Simulation summary

* strontium phosphide (10-10) surface (space group P-3m1), thickness t = 13.2 Å: mBEEF (remark: doubtful: it includes the strain energy of another functional's geometry) surface energy 1.08 J m-2
* FeGeOSe (space group Pca2_1), two-dimensional structure, 1L: PBEsol+DMFT (remark: not the ground state) maximum dynamically screened moment of a d shell in the paramagnetic state 3.806 μB, instantaneous d-shell moment (maximum over sites) 3.836 μB
* Y2Ni4ZnAs3 (space group C222): PBEsol N(E) within ~0.4 eV of EF 0.560 states/eV per atom
* InAl5 (space group P4/mmm): GAM V/N 16.9 A^3/atom
* Cs2PoAt6 (space group Fm-3m): optB88-vdW (remark: doubtful) directional harmonic mean hole mass ⟨1/mh*⟩⁻¹ 0.763 m_e
* VRh6Ga (space group P4/mmm), point defect Ni_Rh (next to 8 Rh and 4 V), 1-in-24 replacement: HSE06 N(E) within ~0.4 eV of EF 0.490 states/eV per atom
* RbNbS3 (010) surface (space group Cmc2_1), thickness t = 12.1 Å: PBEsol ⟨dNN⟩ 2.524 Å, film thickness t from the outermost nuclear positions 10.15 Å, minimum atomic pair distance r_min 2.252 Å
* CrIrPt2 (space group P4/mmm): PBEsol N(E) within ~0.4 eV of EF 1.014 states/eV per atom, spin polarisation near the Fermi level 51.70 %, largest atomic spin magnetic moment 2.383 μB
* Cd3Zn3S4Te2 (space group Cm), point defect V_Zn^{×} (site 1 of 3), calculated in a cell of 36 atoms: HISS+SOC (remark: doubtful) theoretical width of the largest electronic gap close to EF 1.122 eV, theoretical E_gap (HOMO-LUMO) 1.122 eV
* ZrSiSe4 (space group I41/a): WC N(E) within ~0.4 eV of EF 0.182 states/eV per atom
* MgNbZn2 (110) surface (space group P4/mmm), thickness t = 8.3 Å: PBEsol (remark: doubtful) N(E) within ~0.2 eV of EF 0.523 states/eV per atom
* SnSSe, point defect Bi_S in a sheet, 1-in-12 replacement: HSE12 theoretical width of the largest electronic gap close to EF 1.137 eV, theoretical E_gap (HOMO-LUMO) 1.137 eV, net spin magnetisation per cell 1 μB, largest atomic spin magnetic moment 0.367 μB